crystal & space group & method & average distance d$_{avg}$ from Ti to the 14 nearest atoms [angstrom] \\
\hline
TaTi2Fe & Ama2 & DFT-r2SCAN & 2.887 \\